compound, symmetry, method, average of the 2 shortest interatomic distances from the Ti site [angstrom]
monoclinic Hf₂TiO, No. 9, DFT (r2SCAN), 2.125